Simulation summary

compound; functional; remark; total energy with respect to the I-4 structure [meV atom⁻¹]
stannite Cu2S4SnZn; mBEEF; doubtful: it includes the strain energy of another functional's geometry; 3.13